[r²SCAN] MnAg3S4 (manganese silver sulfide) (space group I-42m): enthalpy of formation = -0.29 eV per atom